Simulation summary

Compound & Case & Theory & Remark & Result \\
\hline
bare Pt(111) & ordered monolayer of the alkyne C14H26 (R-C≡CH → RCC* + ½ H2, R = dodecyl), 5 molecules per nm², 1 per cell & optB88-vdW on rev-vdW-DF2 geometries & not checked against measurements; noisy by about 0.05 eV & substrate workfunction (WF) before SAM deposition 5.99 eV \\
alpha-Al$_{2}$O$_{3}$ & $\mathrm{Na_{Al}}$ center, charge +1, spin 3/2, about C3 symmetry, nucleus: O with 4 Al at 1.84 to 2.04 Å, 2.77 Å from the atom with the most spin, mean of 3 alike & r2SCAN on HSE06 geometries & the ground state is unsure & nuclear quadrupole coupling constant of ¹⁷O 1.41 MHz; spin density integrated over the atom's Voronoi cell 0.028 electrons \\
clean Ta(110) & surface Ta atom (bonded to 10 Ta, and to Cl of the adsorbate; level with the adsorbate-free surface's top heavy atom) beside reacted ClF3 (split into Cl (on Ta) and 3 × F (on Ta)), adsorbed at a surface density of 0.81 × 10¹⁴ per cm² & PBEsol ΔSCF on r2SCAN+rVV10 geometries & its lab check passed, but had no case like this; other products may be lower & Ta 4f7/2 binding energy (referenced to the Fermi level, calibrated to one measured line) 22.07 eV; Ta 4f7/2 CLS relative to the substrate component 0.50 eV \\
GaN & $\mathrm{Cd_{Ga}}$–$\mathrm{Mn_{Ga}}$ complex, charge +1, spin 1, about Cs symmetry, nucleus: N with 1 Mn at 1.74 Å, 2 Ga at 2.01 Å and 1 Cd at 2.28 Å, 1.74 Å from the atom with the most spin & PBEsol on HSE06 geometries & - & a$_{iso}$(¹⁴N) -1.45 MHz; axial part b of the ¹⁴N hyperfine interaction (A∥ = a$_{iso}$ + 2b) -1.48 MHz; ¹⁴N quadrupole coupling constant e²qQ/h 0.54 MHz; spin density integrated over the atom's Voronoi cell 0.044 electrons \\
h-BN-like AlN with 33.3% Y substitution on the cation sublattice, layers constrained to be planar & lattice-matched in plane to wurtzite (0001), biaxially strained by -3%, one SQS supercell (Al$_{32}$Y$_{16}$N$_{48}$) & r2SCAN+rVV10 & - & effective coordination number of Al 3.3; d$_{mean}$(Al), bond length 1.831 Å; effective coordination number of Y 3.9; d$_{mean}$(Y), bond length 2.211 Å; effective coordination number of N 2.7; d$_{mean}$(N), bond length 1.865 Å \\
interstitially incorporated Sn in amorphous Si$_{2}$N$_{2}$O & Fermi level in the centre of the gap & HSE06 on r2SCAN geometries & not checked against measurements; a learned potential made the glass; no lower charge was tried; the guest binds to a flaw of the glass in some cells & energetically favored charge state 0.00 e \\
Si & $\mathrm{Au_{Si}}$–$\mathrm{Te_{Si}}$ complex, charge +1, spin 1, about C3v symmetry, nucleus: Si with 4 Si at 2.34 to 2.36 Å, 5.79 Å from the atom with the most spin, mean of 3 alike & HSE06 hybrid DFT & the ground state is unsure; the isotropic part lacks core polarization & ²⁹Si principal hyperfine coupling constant (smallest in magnitude) -4.26 MHz; ²⁹Si A-tensor principal component of second-largest magnitude -4.40 MHz; ²⁹Si A-tensor eigenvalue of greatest magnitude -8.80 MHz \\
a-In-Zn-O (cation ratio In:Zn = 1:2) & O atom (bonded to 2 In and 2 Zn at 1.85 to 2.18 Å), defect-free, melt-quenched sample 7 & r2SCAN meta-GGA & such values missed their lab check; a learned potential made the glass & oxygen-17 quadrupolar coupling C_Q -2.16 MHz; electric-field-gradient (EFG) asymmetry η 0.53 \\
AbbA AbbA-stacked parallel bilayer GaSe & ε$_{xx}$ = ε$_{yy}$ = +4%, atomic planes listed from the bottom, A/B/C for anions and a/b/c for cations & optB86b-vdW & not checked against measurements; sensitive to the choice of valence shells & stacking energy relative to AbbA BccB 86.79 meV per unit cell; distance from the top atomic plane of the lower layer to the bottom atomic plane of the upper layer 3.867 Å \\
cleavage of AlH(CH$_{3}$)$_{2}$I* into AlH(CH$_{3}$)$_{2}$* and I* on the Al/Cu-terminated (101) surface of θ-phase CuAl$_{2}$ & - & optB88-vdW//rev-vdW-DF2 & the same calculation in rev-vdW-DF2 missed its lab check; a bond is so stretched that an adsorbate may be little more than its pieces; the barrier may be far too high, as the path may not begin at the reactant's lowest pose & transition-state energy relative to the adsorbed reactant 0.32 eV \\
Zr in place of Hf at the ($\bar{1}$11) twin boundary in m-HfO$_{2}$ & q = 0, boundary area per solute 1.32 nm² & HSE06 hybrid DFT & not checked against measurements & ΔW$_{sep}$ per solute atom (Rice-Wang), solute at the most stable site of either fracture surface, negative for embrittlement 0.00 eV \\
Si dangling bond backed by Si_2O, with added OH, in the interface region of SiO$_{2}$ on a Si(001) substrate & Si side of interface 1, d = 1.3 Å & r2SCAN meta-GGA & one site in one model; its depth differs with its charge; this method missed its lab check & O–H bond length in charge state 0 0.963 Å; harmonic wavenumber of the O-H stretching vibration for charge state 0 3796 1/cm; anharmonic O-H stretch vibration wavenumber, q = 0 3621 1/cm; harmonic O–²H stretching frequency, charge state 0 2763 1/cm; anharmonic O-D stretch wavenumber at charge state 0 2670 1/cm \\
dissociation of adsorbed CH$_{2}$CH into C$_{2}$H$_{2}$* and H* on Al-terminated Ni$_{2}$Al$_{3}$(10$\bar{1}$1) & - & optB88-vdW//rev-vdW-DF2 & the same calculation in rev-vdW-DF2 missed its lab check & transition-state energy relative to the adsorbed reactant 0.61 eV \\
cleavage of the Si–Ge bond by aqueous OH⁻ in the Si(GeH$_{3}$)(OH)F-GeH$_{3}$ cluster model of SiGe & associative attack at 1 molar etchant, with 3 more water molecules included explicitly & ωB97M-V/SMD//B3LYP-D4 & this method missed its lab check & free energy of the product complex with respect to the isolated reactants at 25 °C -123.2 kJ/mol \\
short-circuited TiN(111)/HfO$_{2}$(001)/TiN(111) capacitor with a polar Pca2_1 film and Ti-terminated electrodes & 8 cation planes thick, rock-salt TiN strained to fit the film, abrupt single-domain model, polarization counted from cubic fluorite, with 1/2 F added for each outermost cation at its top interface, polarized toward the top interface & PBEsol on r2SCAN+rVV10 geometries & not checked against measurements; includes any change in the interface's reconstruction & energy change from the stoichiometric interface (relative to F2 at 0 K, uncorrected) -4.69 eV per F added \\
Fe_1 on Nb(110) & - & RPBE & the same calculation in r2SCAN+rVV10 missed its lab check on barriers; functionals disagree on its spin & lowest hopping diffusion barrier 0.309 eV \\